Computed values

[LAK on r2SCAN geometries] gallium zinc oxide (amorphous, 5 Ga per 1 Zn), O atom (bonded to 2 Ga and 1 Zn; 3.44 Å from the defect) at an O vacancy holding one H (charge -1; as H on metal; the missing O was bonded to 3 Ga and 1 Zn; nearest metals Ga at 1.6 Å, Ga at 1.7 Å, Ga at 2.3 Å, Zn at 2.6 Å and Ga at 3.4 Å) (remark: such values missed their lab check; a learned potential made the glass; metals trap two of the electrons): quadrupole coupling C_Q of ¹⁷O = 5.35 MHz
[r2SCAN ΔSCF] indium zinc oxide (amorphous, 1 In per 2 Zn), Zn atom (with a share of the trapped electrons; neighbours O at 1.97, 2.01 and 2.43 Å; nearest metal Zn at 2.43 Å; 1.48 Å from the defect) at an O vacancy (charge 0; the missing O was bonded to 1 In and 3 Zn; nearest metals Zn at 1.5 Å, Zn at 1.7 Å, Zn at 1.8 Å, In at 2.8 Å and In at 2.9 Å) (remark: not checked against measurements; a learned potential made the glass): core-level Zn 2p binding-energy shift (relative to its element's mean in the defect-free film) = 0.65 eV
[PBEsol on HSE06 geometries] HfZrO4 (space group Pc), La on Zr's site next to a vacancy of O, polar orthorhombic phase, Hf and Zr in alternate (001) planes, charge 0, spin 1/2, on the O site with 1 Hf and 2 Zr at a mean 2.11 Å, about C1 symmetry, nucleus: La with 7 O at 2.30 to 2.81 Å, part of the defect, 3.71 Å from the atom with the most spin (remark: the isotropic part lacks core polarization): isotropic ¹³⁹La hyperfine coupling a = 354 MHz, axial ¹³⁹La hyperfine coupling b (A∥ = a + 2b) = 41.6 MHz
[r2SCAN+rVV10//rev-vdW-DF2] dissociation of adsorbed RuOF4 into adsorbed RuF4 and O on O-precovered Ru(0001) (9.8 O atoms per nm²), surface cell area 1.02 nm² (remark: the same calculation in rev-vdW-DF2 missed its lab check on clean surfaces' barriers; the layer rearranges into a higher form than its reference, and a lower one may exist): activation barrier from the adsorbed reactant = 0.34 eV
[r2SCAN+rVV10 on rescaled rev-vdW-DF2 geometries] single Pd-for-Ti substitution 3.1 Å under the mixed Si–Ti termination of TiSi(210), setting with a > c > b (remark: the same calculation in rev-vdW-DF2 missed its lab check on pure metals): substitution energy (Pd taken from solid Pd, Ti returned to solid Ti) = 1.79 eV, segregation energy (from the like site 5.1 Å deep, negative if this site is favored) = -0.14 eV
[LAK on r2SCAN geometries] indium gallium oxide (amorphous, 1 In per 1 Ga), O atom (bonded to 1 In and 2 Ga; 3.16 Å from the defect) at an O vacancy holding one H (charge -1; as H on metal; the missing O was bonded to 3 In and 1 Ga; nearest metals In at 1.6 Å, Ga at 1.7 Å, In at 2.4 Å, In at 2.4 Å and Ga at 3.6 Å) (remark: such values missed their lab check; a learned potential made the glass; metals trap two of the electrons, and in HSE06 such forms are almost never as stable as charge +1): quadrupole coupling C_Q of ¹⁷O = 5.53 MHz
[r2SCAN+rVV10] Fe on Mo's site beside a vacancy of Te in free-standing monolayer 2H-MoTe2 (remark: not checked against measurements): binding energy (positive if they attract) (between neutral defects) = 1.08 eV
[harmonic transition-state theory on RPBE//rev-vdW-DF2] decomposition SiF2N(CH3)2* → N(CH3)2* + SiF2* on Si/Ti-terminated C54-structured TiSi2(131) (axes a < b < c): log10 of the forward rate constant in s⁻¹ (200 °C) = 8.9, log10 of the forward rate constant in s⁻¹ (300 °C) = 9.7, log10 of the forward rate constant in s⁻¹ (400 °C) = 10.3, log10 of the backward rate constant in s⁻¹ (300 °C, per site at unit coverages) = 8.0
[LC-ωPBE-D3(BJ)/SMD//B3LYP-D4] the aqueous cleavage of the Si-Si bond of SiF3-SiH2PH2 (a cluster model of phosphorus-doped silicon) by HF2⁻, 3 further explicit waters, etchant at 1 mol/L, associative path (remark: this method missed its lab check; no saddle was found, so a constrained structure stands in for it): Gibbs energy of the first transition state relative to the separated reactants (Si-F forms, 25 °C) = 31.5 kJ/mol
[hybrid DFT (HSE06)] beta-Si3N4 (space group P6_3/m), iridium replacing silicon, charge 0, spin 1/2, about Cs symmetry, nucleus: Si with 4 N at 1.69 to 1.74 Å, 3.13 Å from the atom with the most spin, mean of 2 alike (remark: the isotropic part lacks core polarization): principal ²⁹Si hyperfine value (smallest in size) = -24.3 MHz, principal ²⁹Si hyperfine value (middle in size) = -24.7 MHz, principal ²⁹Si hyperfine value (largest in size) = -30.2 MHz
[ωB97M-V//r2SCAN+rVV10] HNMe2 adsorbed on GaN(0001), with H on three in four of the top Ga atoms, 0.95 intact molecules per nm² (remark: not checked against measurements; the slab has an unscreened polarization field; a bond of the surface opens): adsorption energy (negative if bound) = -1.91 eV
[LAK on r2SCAN geometries] amorphous In-Ga-Zn oxide (In:Ga:Zn = 2:3:1), In atom (bonded to 5 O; 3.05 Å from the defect) at an O vacancy with one H 2.9 Å away (charge -1; as H on metal; the missing O was bonded to 1 In and 2 Ga; the metals nearest to the vacant site are Ga at 1.4 Å, Ga at 1.6 Å, In at 2.2 Å, Ga at 2.8 Å and Ga at 3.5 Å) (remark: such values missed their lab check, which had only other elements; a learned potential made the glass; metals trap two of the electrons, and in HSE06 such forms are almost never as stable as charge +1; the sign means little, as η is near 1): quadrupole coupling C_Q of ¹¹⁵In = -151 MHz
[DFT (r2SCAN)] Cl on O's site in amorphous InGaZnO4, charge +1, as a chloride ion, with Cl bonded to Ga at 2.24 Å, In at 2.52 Å, In at 2.89 Å (remark: a learned potential made the glass): highest harmonic wavenumber of the defect's atoms, with the host held = 312 cm-1, Bader charge of that Cl = -0.60 e
[harmonic transition-state theory on r2SCAN+rVV10//rev-vdW-DF2] the reaction SiH4* → SiH3* + H* on Si-terminated CoSi2(111) precovered with 2.7 (Cp) per nm², 1.49 nm² cell (remark: the same calculation in rev-vdW-DF2 missed its lab check on clean surfaces' barriers; the barrier may be too high, as the path starts above the reactants' lowest state; the layer rearranges into a higher form than its reference, and a lower one may exist; the search may have missed a lower arrangement of the layer; the saddle is mainly another motion than the bond's breaking): log10 of the forward rate constant in s⁻¹ (200 °C) = 2.0, log10 of the forward rate constant in s⁻¹ (300 °C) = 3.6, log10 of the forward rate constant in s⁻¹ (400 °C) = 4.7, log10 of the backward rate constant in s⁻¹ (300 °C, per site at unit coverages) = -1.1, log10 of the reaction probability per collision from the gas (300 °C, if the layer doesn't block it) = -8.3
[HSE06 ΔSCF on r2SCAN+rVV10 geometries] bare AlN(10-10), F atom (bonded to Al of the surface) of reacted BF3 (split into BF2 (on Al and N) and F (on Al)), coverage 1.08 per nm² (remark: not checked against measurements; other products may be lower): core-level F 1s binding-energy shift (relative to F bonded to B in gaseous BF3) = -5.72 eV
[LDA on r2SCAN+rVV10 geometries] a free-standing (111) film of 6 cation layers cut from polar orthorhombic (Pca21) ZrO2, polar axis c, 1×2 cell, with 2 × (OH⁻ added on the positive face and H⁺ added on the negative face), doped with 2 Al for Zr and 1 O vacancy per 92 Å² cell, dopants in the middle layers (remark: not checked against measurements; sensitive to the arrangement of H; its sign can depend on which middle layer the dopants took): change on doping in the vacuum-level step (polarization's positive face minus polarization's negative face) = 0.13 eV